When C substituting for O paired with Ga substituting for Al in α-aluminium oxide in R-3c, No. 167 (charge +1, spin 1/2, about C1 symmetry, nucleus: Al with 6 O at 1.81 to 2.00 Å, 2.93 Å from the atom with the most spin) is calculated with DFT-HSE06 (remark: this charge is never the stable one; the isotropic part lacks core polarization), the isotropic ²⁷Al hyperfine coupling a is 13.7 MHz and the axial ²⁷Al hyperfine coupling b (A∥ = a + 2b) is 1.67 MHz.

We ran r2SCAN on HSE06 geometries on Hf substituting for Al paired with Mg substituting for Al in 2H-aluminium nitride (charge +1, spin 1/2, about Cs symmetry, nucleus: Al with 4 N at 1.87 to 1.91 Å, 1.91 Å from the atom with the most spin) (remark: the isotropic part lacks core polarization) and found that its isotropic ²⁷Al hyperfine coupling a is -23.4 MHz and its axial ²⁷Al hyperfine coupling b (A∥ = a + 2b) is 0.75 MHz.